{"compound": "unsupported 6-cation-layer (100) slab cleaved from ferroelectric o-HfO2 (Pca21)", "system": "polarization along c, H2O adsorbed on both sides, 3 per side per 25 Å² surface cell", "method": "r²SCAN+rVV10", "remark": "not checked against measurements", "normalised mid-film polar displacement δ/δ_bulk along the bulk displacement direction [%]": 100, "magnitude of the cation off-centring relative to the anions, parallel to the surface, at the centre of the film [Å]": 0.288, "unsigned cation–anion polar displacement along the film normal at mid-thickness [Å]": 0.000}
{"compound": "clean W(110)", "system": "HfCl4 adsorbed on a full inhibitor layer of (dimethylamino)dimethyl(octyl)silane (bound by SiMe2(nOct)(NMe2) → SiC11H26N* + CH3*; 1.3 per nm²), less one molecule per cell,, 10 Pa gas pressure, 1.48 nm² cell", "method": "transition-state theory on optB88-vdW//r²SCAN+rVV10", "remark": "not checked against measurements; with estimated vibrations", "base-10 logarithm of the equilibrium fractional coverage of the intact adsorbate at 250 °C, without reactions": 0.0}
{"compound": "amorphous indium gallium zinc oxide with an atomic ratio of In:Ga:Zn = 4:2:3", "system": "In atom (bonded to 5 O at 2.10 to 2.41 Å), pristine structure from quench run 2", "method": "DFT-r2SCAN", "remark": "such values missed their lab check, which had only other elements; a learned potential made the glass; the sign means little, as η is near 1", "¹¹⁵In quadrupolar coupling constant C_Q [MHz]": 259, "ηQ": 0.92}
{"compound": "BN", "space_group": "F-43m", "system": "slip by 1/6[11-2] on the (111) plane, glide-set plane, n-type with a carrier density of 2×10²⁰ cm^-3", "method": "LDA on r²SCAN geometries", "remark": "not checked against measurements", "unstable stacking fault energy γ_usf with relaxation only normal to the slip plane [mJ/m²]": 3739, "GSFE at full slip (normal relaxation only) [mJ/m²]": 202}
{"compound": "metathesis reaction MoO2I2 + Si2H6 → MoH(O)2I + SiH3SiH2I in the gas phase", "method": "ωB97M-V//ωB97X-D3(BJ)", "remark": "not checked against measurements", "298 K reaction enthalpy [kJ/mol]": 44.9, "reaction Gibbs energy ΔrG at 100 °C and 1 bar [kJ/mol]": 35.2, "reaction Gibbs energy ΔrG at 200 °C and 1 bar [kJ/mol]": 32.5, "reaction Gibbs energy ΔrG at 300 °C and 1 bar [kJ/mol]": 29.8, "reaction Gibbs energy ΔrG at 400 °C and 1 bar [kJ/mol]": 27.1}
{"compound": "Ta in place of one Al atom 2.4 Å below the Al(111) surface", "method": "rev-vdW-DF2", "remark": "this method missed its lab check on pure metals", "E_sub (Ta replacing Al, solid Ta and Al as references) [eV]": -0.47, "segregation energy ΔE_seg referenced to a like site 4.7 Å beneath the surface (negative values favour this site) [eV]": 0.35}
{"compound": "amorphous SiO2 with 4.1 OH per nm²", "system": "tetrakis(tert-butoxo)hafnium adsorbed on a full inhibitor layer of acetic acid (bound by AcOH + OH* → C2H3O2* + H2O; 3.4 per nm²), less one molecule per cell,, 1.45 nm² cell, gas at 10 Pa", "method": "transition-state theory on HSE06-D3(BJ)//r²SCAN+rVV10", "remark": "not checked against measurements; one patch of a glass that a learned potential made; the slab has a lower form; with estimated vibrations", "base-10 logarithm of the equilibrium fractional coverage of the intact adsorbate at 250 °C, without reactions": -9.0}
{"compound": "OH-containing amorphous SiO2 (OH/Si molar ratio 1/6, cell composition Si36O75H6)", "system": "reaction Si-O + HCl → Si-Cl + H-O of one molecule with one Si-O bond, at the bond with the most stable TS found", "method": "r²SCAN+rVV10", "remark": "barely checked against measurements; the glass is a bond-switching model; probably about 0.2 eV too low, to judge by coupled cluster on molecules; a higher saddle may lie on the way", "activation energy relative to the molecule's lowest-energy state next to the bond [eV]": 1.06}
{"compound": "the gas-phase reaction Ni(EtCp)2 + H2O → Ni(EtCp)(OH) + EtCpH", "method": "PBE0-D3(BJ)", "absolute value of the TS imaginary frequency [cm⁻¹]": 764, "dTS(O-H), breaking bond [Å]": 1.400, "dTS(Ni-C), breaking bond [Å]": 3.186, "dTS(C-H), forming bond [Å]": 1.261, "dTS(Ni-O), forming bond [Å]": 1.910}
{"compound": "the gas-phase dissociative ionization e⁻ + HNCO → HNC⁺ + O + 2 e⁻", "system": "parent molecule: isocyanic acid", "method": "PBE0-D3(BJ)//ωB97X-D3(BJ)", "thermodynamic threshold energy at 0 K [eV]": 17.97}
{"compound": "orthorhombic Pca2_1 HfO2:Ce with Ce on 6.25% of cation sites and the dopants put into adjacent cation planes in turn, the planes normal to the polar phase's c axis", "system": "no applied stress, Hf30Ce2O64 supercell, polarization reversed uniformly by way of the tetragonal phase", "method": "r²SCAN+rVV10", "remark": "this method missed its lab check; real films switch at far lower fields", "intrinsic Ec from the steepest slope of the path (forward) [MV/cm]": 16.2, "Ec (intrinsic, max. path slope, backward) [MV/cm]": 16.5}
{"compound": "SiO2 on 4H-SiC(11-20)", "system": "C atom (bonded to 4 Si at 1.83 to 1.91 Å; 1.9 Å from the defect's centre; 2.3 Å into the 4H-SiC from the interface) at a Si dangling bond (backed by three C) (charge -1; 0.6 Å into the 4H-SiC from the interface) in a stack", "method": "PBEsol ΔSCF on HSE06 geometries", "remark": "atoms' shifts narrowly missed their lab check; one small model of the interface", "C 1s core-level shift relative to the mean binding energy inside defect-free 4H-SiC [eV]": -1.10, "initial-state (IS) core-level shift ΔEIS of C 1s, with the mean binding energy inside defect-free 4H-SiC taken as zero [eV]": -1.14, "final-state (FS) part of the carbon 1s photoemission line shift from the interior average of the 4H-SiC in the absence of the defect [eV]": 0.04}